First-principles data

r²SCAN+U gives Co2O7Y2 (space group R-3, no. 148) a net spin moment of 0.0 Bohr magnetons per atom.
r2SCAN gives NbFeB3 (space group Cmcm) an electric field gradient V_zz at Nb of 4.77 ×10²¹ V/m², an EFG asymmetry parameter η at the Nb site of 0.82, an absolute value of the nuclear quadrupole coupling constant of niobium of 36.9 MHz, a maximum niobium nuclear quadrupole resonance (NQR) frequency of 5.80 MHz, an electric field gradient V_zz at Fe of -5.55 ×10²¹ V/m² and an EFG asymmetry parameter η at the Fe site of 0.57.
r2SCAN gives Ag3BSe4 (space group Pmn2_1, no. 31) an average volume per atom of 22 Å³/atom.
r²SCAN+rVV10 predicts that AmICl (space group Pnma) has an electron m* (∥ b) of 0.47 m0, a conduction-band effective mass along a of 0.50 m0 and an electron effective mass m_e* along the c direction of 0.55 m0.